Simulation summary

Formula  Case  Theory  Remark  Result
dried amorphous SiO2 surface with strained, exposed Si and a free OH density of 1.4 nm⁻²  F atom (bonded to Si of the surface; F-surface Si 1.58 Å) of reacted NF3 (split into FNO (with O from the slab, with no bond to the surface) and 2 × F (on Si)), at a coverage of 0.69/nm²  r²SCAN ΔSCF on r²SCAN+rVV10 geometries  not checked against measurements; one small patch, and a learned potential made the glass; the surface is metastable, as it has a lower form; other products may be lower  F 1s XPS chemical shift referenced to the F atom bonded to N in the free NF3 molecule -2.23 eV; initial-state component of the F 1s binding energy shift with respect to F bound to N in gaseous NF3 -1.71 eV; final-state contribution to the F 1s core-level shift relative to F bonded to N in gas-phase NF3 -0.52 eV
bare, unpassivated (0001) surface of the α polymorph of Al2O3  F atom (bonded to C; one of 4 alike) of intact adsorbed hexafluoroacetylacetone (enol), at a coverage of 0.73/nm²  PBEsol ΔSCF on r²SCAN+rVV10 geometries  not checked against measurements; at best metastable, as a reacted form is lower; a bond of the surface opens  F 1s CLS w.r.t. the C-bound F site of gas-phase H(hfac) (heavy-neighbour distance 1.34 Å) -0.52 eV
bare m-HfO2(-111) surface  F atom (in F5W; bonded to W, and to Hf of the surface; one of 2 alike) of reacted WF6 (split into F5W (on Hf and O) and F (on Hf)), at a coverage of 0.76/nm²  r²SCAN ΔSCF on r²SCAN+rVV10 geometries  not checked against measurements; other products may be lower  F 1s XPS chemical shift referenced to the F atom bonded to W in the free WF6 molecule -3.77 eV; initial-state component of the F 1s binding energy shift with respect to F bound to W in gaseous WF6 -2.47 eV; final-state contribution to the F 1s core-level shift relative to F bonded to W in gas-phase WF6 -1.30 eV